compound	symmetry	case	functional	remark	result	lab value
hexagonal close-packed aluminum	-	under biaxial strain of -0.5% in the (0001) plane	DFT-PBE	-	near-Fermi-level density of states (DOS, window half-width ≈ 0.2 eV) 0.422 states/eV per atom; mean magnitude of the group velocity on the Fermi surface 14.69 10⁵ m/s; E_strained − E_unstrained 0.197 meV atom⁻¹; direction-averaged in-plane stress σip (positive for tension) -0.624 GPa	-
ZnSnO2	-	ultrathin sheet	DFT-PBE	-	electron affinity χ 2.7 eV	-
calcium fluoride	Pmc21, #26	-	PBE+D3(BJ)	-	calculated energy gap 6.4 eV	CaF2 (Fm-3m): band gap = 12.0 eV (298 K)
ordered Cd0.75Zn0.25Se	P3m1, #156	-	DFT-PBE	-	lowest zone-centre optic mode frequency (negative when imaginary) 26.50 1/cm	-
Ga3Li	Pm-3m	-	DFT (LDA)	-	near-Fermi-level density of states (DOS, window half-width ≈ 0.2 eV) 0.331 states/eV per atom	-
In4P2AsSb	P-4m2, #115	at a pressure of 4 GPa	DFT-PBEsol	-	atomic volume 27 Å³ per atom	-
rocksalt cesium chloride	-	-	PBE+D3(BJ)	-	conduction-band effective mass 0.42 m_0	-
SnSiO3	Pm-3m, #221	-	DFT-PBE	-	mass density 6.327 g cm⁻³; average nearest-neighbor distance 2.009 Å; lattice parameter a 3.711 Å; avg. NN distance at the Sn site (12 neighbors) 2.624 Å	-
CoAg2Al	P3m1, #156	-0.75% [11-20] uniaxial strain	DFT-PBEsol	doubtful	magnetization M 0.3 μ_B/atom	-
rutile germanium dioxide	-	under biaxial strain of +2% in the (100) plane	MACE-MPA-0 (machine-learned potential)	-	E_strained − E_unstrained 9.043 meV atom⁻¹; direction-averaged in-plane stress σip (positive for tension) 7.385 GPa	-
PtIrSi2	Pm, #6	using the PtNiSi2 cell parameters	SCAN	-	near-Fermi-level density of states (DOS, window half-width ≈ 0.4 eV) 0.142 states/eV per atom	-
ZrMoN2	P-3m1	at 7.5 GPa	DFT-PBEsol	-	atomic volume 11 Å³ per atom	-
Ga5PSb4	Imm2	-	DFT-PBE	-	atomic volume 28 Å³ per atom	-
h-magnesium oxide	P63/mmc, #194	initial structure: wurtzite	DFT (LDA)	-	low-frequency dielectric constant 7	MgO (Fm-3m): static permittivity = 9.8 (at 10 GHz)
Mo4InSe8	F-43m	-	HSEsol	-	maximum local spin moment 0.235 μ_B	-
La3AgSiS7	P63, #173	under biaxial strain of -1% in the (0001) plane	PBE+D3(BJ)	-	conduction-band effective mass 0.95 m_0	-
PbCr2SiO6	P4mm, #99	-	DFT (LDA)	-	near-Fermi-level density of states (DOS, window half-width ≈ 0.2 eV) 0.381 states/eV per atom; spin polarisation near the Fermi level 98.32 %; maximum local spin moment 2.111 μ_B	-
CoAuGe2	Pmn21, #31	-1.5% [100] uniaxial strain	DFT-PBE	-	longest Au–neighbour distance in the first coordination sphere 3.133 Å; mean transverse normal strain 0.614 %	-
Fe2PtNi	Pmm2	-1% biaxial strain in the (010) plane	DFT-PBEsol	-	lattice parameter a 2.579 Å; lattice parameter b 4.205 Å; lattice constant c 4.433 Å; mass density 12.62 g cm⁻³; average nearest-neighbor distance 2.519 Å; distance from iron to the closest atom in its first coordination shell 2.488 Å	-
HfCrAl	Pm, #6	-	DFT-PBE	-	atomic volume 16 Å³ per atom	-
CsCl-type MgAu	-	under biaxial strain of +1.5% in the (111) plane	EAM (force field)	-	lowest zone-centre optic mode frequency (negative when imaginary) 235.4 1/cm	-
SnGeC2	Cm	+0.5% biaxial strain in the (001) plane	TASK	-	hole effective mass (harmonic mean over directions) 0.377 m_0	-
InAlPSb	R3m, #160	under biaxial strain of +1% in the (0001) plane	DFT-PBEsol	-	lowest zone-centre optic mode frequency (negative when imaginary) 49.12 1/cm	-
ZrGeSiO6	P2, #3	-	DFT-PBEsol	-	conduction-band effective mass 0.74 m_0	-